{"formula": "amorphous Sn64Ga20Si16 oxide", "xc": "r²SCAN with HSE06's shift", "remark": "a learned potential made the glass", "calculated Tauc gap [eV]": 2.657, "refractive index at 633 nm": 1.951}
{"formula": "amorphous Sb19Ge12Se69", "xc": "r²SCAN with HSE06's shift", "remark": "a learned potential made the glass; this method failed a lab check: Tauc gap, between like materials", "calculated Tauc gap [eV]": 1.504}
{"formula": "amorphous Ca50Si50 oxynitride with 48% N", "xc": "r²SCAN with HSE06's shift", "remark": "a learned potential made the glass", "calculated Tauc gap [eV]": 4.546, "refractive index at 633 nm": 1.879}
{"formula": "amorphous Al0.56Si0.44O0.79N0.62", "xc": "r²SCAN with HSE06's shift", "remark": "a learned potential made the glass", "calculated Tauc gap [eV]": 5.045, "refractive index at 633 nm": 1.823}